Calculated properties

With r2SCAN+rVV10//rev-vdW-DF2, we obtain for H2 on the (100) surface of rhodium (remark: the same calculation in rev-vdW-DF2 missed its lab check on binding energies; some starts fell apart, so it may be short-lived) a Gibbs adsorption energy within the harmonic approximation at 200 °C and 10 Pa of 0.58 eV, a Gibbs adsorption energy within the harmonic approximation at 300 °C and 10 Pa of 0.71 eV and a Gibbs adsorption energy within the harmonic approximation at 400 °C and 10 Pa of 0.84 eV.

Calculations on HiPr-amd adsorbed on Al-terminated Ni2Al3(10-11) (HiPr-amd: N,N'-diisopropylacetamidine) with r2SCAN+rVV10//rev-vdW-DF2 (remark: the same calculation in rev-vdW-DF2 missed its lab check on binding energies) yield a Gibbs adsorption energy within the harmonic approximation at 200 °C and 10 Pa of -0.81 eV, a Gibbs adsorption energy within the harmonic approximation at 300 °C and 10 Pa of -0.47 eV and a Gibbs adsorption energy within the harmonic approximation at 400 °C and 10 Pa of -0.14 eV.

With optB88-vdW//rev-vdW-DF2, we obtain for Al(N(CH3)2)2Cp adsorbed on Al-terminated NiAl(100) (remark: the same calculation in rev-vdW-DF2 missed its lab check on binding energies; an adsorbate's ring lies on the surface, and has nearly left its metal) a Gibbs adsorption energy within the harmonic approximation at 200 °C and 10 Pa of -2.59 eV, a Gibbs adsorption energy within the harmonic approximation at 300 °C and 10 Pa of -2.20 eV and a Gibbs adsorption energy within the harmonic approximation at 400 °C and 10 Pa of -1.82 eV.